Computed values

crystal & system & functional & remark & result \\
\hline
β-Si3N4(0001) with NH2 at 6.0 × 10¹⁴ cm⁻² and NH at 6.0 × 10¹⁴ cm⁻² & reaction N-SiBr3* + NH3 → N-SiBr2(NH2)* + HBr (co-reactant's ligand exchange; following N-H* + SiBr4 → N-SiBr3* + HBr; the grafted Si is bonded to one NH of the surface), A_cell = 1.50 nm² & HSE06-D3(BJ)//r2SCAN+rVV10 & r2SCAN+rVV10 missed its lab check on barriers & forward barrier from the adsorbed state 0.57 eV; E_TS relative to the separated reactants 0.17 eV; reverse barrier from an intermediate 0.46 eV; largest energy rise from any state to any later state along the reaction coordinate, including product desorption 0.74 eV \\
hydroxylated (101) surface of α-cristobalite SiO2, 4.9 OH nm⁻², all single silanols & reaction O-H* + BCl3 → O-BCl2* + HCl (first ligand exchange), in-plane supercell area 1.63 nm² & rev-vdW-DF2//r2SCAN+rVV10 & r2SCAN+rVV10 missed its lab check on barriers; a lower path may exist; other bonds change too & E_a (relative to the adsorbed state) 0.35 eV; overall barrier height, largest energy difference between any state and a later, higher one, counting desorption 0.40 eV \\
Si(110), with one H on each top Si atom & etch step Br2(g) → Br (held as an anion, near the surface but with no covalent bond to it) + Br (on a further Si and its neighbour Si), with the surface's Si-Si parted (the first reaction of Br2 near the Si-Si chain bond of (*Si)(*SiH)2SiBr), 1.25 nm² cell & HSE06-D3(BJ)//r2SCAN+rVV10 with a CCSD(T) cluster correction & r2SCAN+rVV10 missed its lab check on barriers; a lower path may exist; another bond may react more easily & forward barrier from the adsorbed state 1.21 eV; barrier height relative to the separated reactants 0.87 eV; reverse barrier 0.45 eV; overall activation barrier ΔE‡ (largest uphill difference between any state and a subsequent one) 1.21 eV \\
Ge(001)-(2×1)-H surface & reaction SnCl2(g) + H* → SnHCl2* (insertion in a surface bond) at a surface Ge atom, in-plane supercell area 2.56 nm² & HSE06-D3(BJ)//r2SCAN+rVV10 with a CCSD(T) cluster correction & not checked against measurements; a lower path may exist & E_a (relative to the adsorbed state) 1.58 eV; transition state energy with respect to the isolated reactants 0.78 eV; reverse barrier 1.49 eV; E_a,overall (largest energy increase from any state to a later one) 1.58 eV \\